DFT results

Within r2SCAN, YZr5Al3 in P63/mcm is found to have a field gradient Vzz (Y) of 7.60 ×10²¹ V/m², a field gradient's asymmetry (Y) of 0.00, a field gradient Vzz (Al) of 0.67 ×10²¹ V/m², a field gradient's asymmetry (Al) of 0.50, a quadrupole coupling size (Al) of 2.36 MHz and a highest NQR line (Al) of 0.678 MHz.
Within r2SCAN, hexagonal EuYbSn in P6_3/mmc, hexagonal is found to have an electrons per atom (filled shells, Eu 5d) of 1.5, a band centre from the Fermi level (filled shells, Eu 5d) of -1.99 eV, an electrons per atom (filled shells, Eu 4f) of 6.9, a band centre from the Fermi level (filled shells, Eu 4f) of -0.46 eV, an electrons per atom (filled shells, Yb 5d) of 1.6 and a band centre from the Fermi level (filled shells, Yb 5d) of -2.47 eV.
Within r2SCAN+U, AgNiP4O12 in C2/c is found to have an electrons per atom (filled shells, Ag 4d) of 9.3, a band centre from the valence band top (filled shells, Ag 4d) of -2.31 eV, an electrons per atom (filled shells, Ni 3d) of 8.2, a band centre from the valence band top (filled shells, Ni 3d) of -2.08 eV, an electrons per atom (filled shells, P 3p) of 1.1 and a band centre from the valence band top (filled shells, P 3p) of -6.27 eV.
orthorhombic Y3Al2Sn2 in Immm, orthorhombic was studied in r2SCAN, where its field gradient Vzz (Al) equals 1.25 ×10²¹ V/m², its field gradient's asymmetry (Al) equals 0.34, its quadrupole coupling size (Al) equals 4.44 MHz, its highest NQR line (Al) equals 1.30 MHz, its field gradient Vzz (Sn) equals 6.71 ×10²¹ V/m² and its field gradient's asymmetry (Sn) equals 0.97.
Li2MnHf2Se6 in C2/m was studied in r2SCAN, where its nearest neighbours (Hf–Se) equals 2.67 Å, its nearest neighbours (Mn–Se) equals 2.69 Å and its nearest neighbours (Li–Se) equals 2.73 Å.
hexagonal RbSnIO6 in P6_322, hexagonal was studied in r2SCAN, where its field gradient Vzz (Rb) equals -5.95 ×10²¹ V/m², its field gradient's asymmetry (Rb) equals 0.00, its quadrupole coupling size (Rb) equals 19.2 MHz, its highest NQR line (Rb) equals 9.61 MHz, its field gradient Vzz (Sn) equals 6.74 ×10²¹ V/m² and its field gradient's asymmetry (Sn) equals 0.00.
monoclinic Pd2InSi in P2_1/c, monoclinic was studied in r2SCAN, where its states at the Fermi level equals 0.23 per eV per atom.
Within r2SCAN, tetragonal Fe5Pt4 in I4/mmm, tetragonal is found to have a unscreened plasma energy of free electrons of 5.65 eV, a least unscreened plasma energy over polarisations of 5.41 eV, a plasmonic quality −ε1/ε2 at 633 nm of 0.11, a sunlight absorbed by an opaque piece of 35 %, a daylight through a 10 nm film of 17 % and a width of hyperbolic range of 0.00 eV.
monoclinic LaAu11Sn in C2/m, monoclinic was studied in r2SCAN, where its states at the Fermi level equals 0.29 per eV per atom.
Within r2SCAN, β-lithium ammonium sulfate in Pna2_1, orthorhombic is found to have a mean electron effective mass of 0.60 m_e.
tetragonal SrCaRuO4 in I4mm, tetragonal was studied in r2SCAN, where its shear modulus equals 73.7 GPa, its Young's modulus equals 190 GPa, its Poisson ratio equals 0.29, its density equals 5.28 g/cm³, its hydrostatic bulk modulus equals 152 GPa and its universal anisotropy index equals 0.74.
orthorhombic MgSi in Cmcm, orthorhombic was studied in r2SCAN, where its permittivity at 633 nm (ε1) equals 16 and its permittivity at 633 nm (ε2) equals 14.